Simulation summary

[r2SCAN+rVV10] lanthanum nickel dicarbide (Amm2, #38): ρ_calc = 6.68 g/cc, E_hull (compound itself excluded from the hull) = -46 meV/atom, atomization energy per atom = 6.50 eV per atom, total DOS at the Fermi energy = 0.51 per eV per atom
[r2SCAN+rVV10] berlinite (AlPO4) (P3121): ρ_calc = 2.69 g/cc, E_hull (compound itself excluded from the hull) = -67 meV/atom, atomization energy per atom = 6.00 eV per atom [measured: density = 2.62 g/cm³ (berlinite (trigonal), from lattice parameters)]
[r2SCAN] Li1 Na1 O3 Si1 (Cc, #9): ρ_calc = 2.64 g/cc, E_hull (compound itself excluded from the hull) = 4 meV/atom, atomization energy per atom = 5.28 eV per atom
[r2SCAN] Ni11 P4 (P1, #1): ρ_calc = 7.65 g/cc, E_hull (compound itself excluded from the hull) = 52 meV/atom, atomization energy per atom = 4.72 eV per atom, total DOS at the Fermi energy = 0.55 per eV per atom
[r2SCAN] delafossite AgScO2: ρ_calc = 5.55 g/cc
[r2SCAN] Dy3 Hg3 Sn2 (Cmcm, #63): ρ_calc = 11.06 g/cc, total DOS at the Fermi energy = 0.437 per eV per atom
[r2SCAN] F6 Na1 Sb1 Sr1 (P3, #143): ρ_calc = 4.60 g/cc, E_hull (compound itself excluded from the hull) = 26 meV/atom, atomization energy per atom = 4.37 eV per atom
[r2SCAN+rVV10] Be1 Cl4 Mg1 (I-4, #82): ρ_calc = 2.07 g/cc, E_hull (compound itself excluded from the hull) = 63 meV/atom, atomization energy per atom = 3.73 eV per atom
[r2SCAN] Ag4 Te3 Tl1 (P4/mmm, #123): ρ_calc = 7.80 g/cc, E_hull (compound itself excluded from the hull) = 18 meV/atom, atomization energy per atom = 2.69 eV per atom, total DOS at the Fermi energy = 0.32 per eV per atom
[r2SCAN] TmHg (Pm-3m): ρ_calc = 12.74 g/cc, E_hull (compound itself excluded from the hull) = -84 meV/atom, total DOS at the Fermi energy = 0.57 per eV per atom
[r2SCAN] LiCuSbO4 (P2/m): ρ_calc = 5.28 g/cc, E_hull (compound itself excluded from the hull) = 69 meV/atom, atomization energy per atom = 4.22 eV per atom
[r2SCAN+rVV10] Nb4O9I2 (Imm2): ρ_calc = 5.06 g/cc, E_hull (compound itself excluded from the hull) = 34 meV/atom, atomization energy per atom = 6.23 eV per atom
[r2SCAN] Al2 Ca1 Te4 (I-4, #82): ρ_calc = 4.15 g/cc, E_hull (compound itself excluded from the hull) = 55 meV/atom, atomization energy per atom = 3.52 eV per atom
[r2SCAN] ThCr2Si2-type BaZn2As2: ρ_calc = 6.02 g/cc, E_hull (compound itself excluded from the hull) = 28 meV/atom, atomization energy per atom = 2.96 eV per atom, total DOS at the Fermi energy = 0.01 per eV per atom
[r2SCAN] Al1 K1 O4 Ti1 (I-4, #82): ρ_calc = 2.44 g/cc, E_hull (compound itself excluded from the hull) = 25 meV/atom, atomization energy per atom = 5.97 eV per atom
[PBEsol] Ga3 Pd1 Sr2 (P-6m2, #187): ρ_calc = 5.57 g/cc, total DOS at the Fermi energy = 0.66 per eV per atom
[r2SCAN+rVV10] GaTeI (Pnnm): ρ_calc = 5.18 g/cc, E_hull (compound itself excluded from the hull) = -29 meV/atom, atomization energy per atom = 2.81 eV per atom [measured: GaTeI (phase not stated): density = 4.75 g/cm³]
[r2SCAN+rVV10] andalusite (Al2SiO5), spin polarisation off: ρ_calc = 3.17 g/cc, atomization energy per atom = 6.57 eV per atom [measured: Al2SiO5 (andalusite, Pnnm): density = 3.18 g/cm³ (printed as specific gravity)]
[r2SCAN+rVV10] Al2 La1 Si2 (P-3m1, #164): ρ_calc = 3.82 g/cc, E_hull (compound itself excluded from the hull) = -2 meV/atom, atomization energy per atom = 4.73 eV per atom, total DOS at the Fermi energy = 0.36 per eV per atom
[r2SCAN] scandium oxide chloride (P4/nmm, #129): ρ_calc = 3.20 g/cc, E_hull (compound itself excluded from the hull) = 90 meV/atom, atomization energy per atom = 5.91 eV per atom
[r2SCAN] Ca3Ga8 (Immm): ρ_calc = 4.81 g/cc, E_hull (compound itself excluded from the hull) = 4 meV/atom, atomization energy per atom = 3.15 eV per atom, total DOS at the Fermi energy = 0.32 per eV per atom
[r2SCAN+rVV10] Na1 Pt1 (P63/mmc, #194): ρ_calc = 7.71 g/cc, atomization energy per atom = 3.53 eV per atom, total DOS at the Fermi energy = 0.412 per eV per atom
[PBE] L21 MgNi2Sn: ρ_calc = 7.33 g/cc, E_hull (compound itself excluded from the hull) = -29 meV/atom, atomization energy per atom = 3.81 eV per atom, total DOS at the Fermi energy = 0.51 per eV per atom
[r2SCAN+rVV10] hexagonal tripotassium bismuthide (P63/mmc, #194): ρ_calc = 3.07 g/cc, E_hull (compound itself excluded from the hull) = -112 meV/atom, atomization energy per atom = 1.84 eV per atom [measured: density = 2.98 g/cm³ (hexagonal, calculated (X-ray) density)]